Computed values

Compound, Symmetry, Functional, Remark, Compression modulus [GPa]
TiTaSi, "I4/mmm, No. 139", PBEsol, -, 187
Mg2HgS2Se, "R3m, No. 160", PBEsol, -, 54
Pt5Ru, "Cmmm, No. 65", PBEsol, -, 296
MgSbSeSI, "C2/m, No. 12", PBEsol, -, 39
Ga2GeSe, "I-42d, No. 122", MACE-MPA-0+D3(BJ) (machine-learned potential), -, 56
FeLaBa2O6, "Fm-3m, No. 225", LC-ωPBE, not the ground state, 146
CaHOAt, "C2/m, No. 12", HSE03, -, 21
NbNi, "P21/m, No. 11", PBEsol, -, 209
In2ScN3, "Immm, No. 71", PBEsol, -, 188
WVNbZr, "F-43m, No. 216", MACE-MPA-0 (machine-learned potential), -, 161
K2RbCsOI2, "I4mm, No. 107", LDA, -, 20
Sn2TiC3, "P63mc, No. 186", PET-MAD-S 1.6+D3(BJ) (machine-learned potential), -, 148